Simulation summary

bare Ge(100), with buckled dimers (p(2×2)), reacted N2O (split into N2 (with no bond to the surface) and O (on Ge)), coverage 0.78 per nm² / r2SCAN on r2SCAN+rVV10 geometries (remark: other products may be lower) / adsorption-induced vacuum level shift ΔE$_{vac}$ (relative to the surface without adsorbate) 0.00 eV
Si(100)-(2×1), with one OH and one H on each dimer, and every OH on the same side of the row, intact adsorbed MgCp2, coverage 0.85 per nm² / r2SCAN on r2SCAN+rVV10 geometries / adsorption-induced vacuum level shift ΔE$_{vac}$ (relative to the surface without adsorbate) 0.52 eV
a-InGaZnO$_{4}$ (6.9 OH/nm²), adsorbed product of the step O-H* + O-MoO2Cl* → (O)2MoO2* + HCl (earlier: MoO2Cl2 binds at O-H and loses Cl as HCl), areal coverage of 0.86 per square nanometer / r2SCAN on r2SCAN+rVV10 geometries (remark: one small patch, and a learned potential made the glass; the surface is metastable, as it has a lower form; the product may have lower forms) / adsorption-induced vacuum level shift ΔE$_{vac}$ (relative to the surface without adsorbate) 0.65 eV
Si$_{0.5}$Ge$_{0.5}$(100)(2×1) surface with one hydrogen atom bonded to each end of every dimer, reacted GeCl4 (split into Cl3Ge (on Ge) and Cl (on Si)), areal coverage of 0.82 per square nanometer / r2SCAN on r2SCAN+rVV10 geometries (remark: one random arrangement of the alloy; other products may be lower) / adsorption-induced vacuum level shift ΔE$_{vac}$ (relative to the surface without adsorbate) 0.81 eV
bare a-Al$_{2}$O$_{3}$ surface, reacted AlMe3 (split into C2H6Al (on Al and O) and CH3 (on Al)), areal coverage of 0.90 per square nanometer / r2SCAN on r2SCAN+rVV10 geometries (remark: one small patch, and a learned potential made the glass; other products may be lower) / adsorption-induced vacuum level shift ΔE$_{vac}$ (relative to the surface without adsorbate) -0.75 eV
β-Si$_{3}$N$_{4}$ (0001) facet functionalized with NH$_{2}$ at 6.0/nm² and NH at 6.0/nm², adsorbed product of the step N-H* + Hf(NEt2)4 → N-Hf(NEt2)3* + HNEt2, areal coverage of 0.67 per square nanometer / r2SCAN on r2SCAN+rVV10 geometries (remark: the product may have lower forms) / adsorption-induced vacuum level shift ΔE$_{vac}$ (relative to the surface without adsorbate) 0.37 eV
α-cristobalite SiO2(101) with 4.9 F per nm², intact adsorbed AlCl3, coverage 0.61 per nm² / r2SCAN on r2SCAN+rVV10 geometries / adsorption-induced vacuum level shift ΔE$_{vac}$ (relative to the surface without adsorbate) 0.46 eV
hydroxylated ($\bar{1}$11) face of monoclinic-phase HfO$_{2}$ bearing 2.3 terminal and 2.3 bridging OH groups per square nanometer, intact adsorbed CHF3, areal coverage of 0.76 per square nanometer / r2SCAN on r2SCAN+rVV10 geometries / adsorption-induced vacuum level shift ΔE$_{vac}$ (relative to the surface without adsorbate) 0.06 eV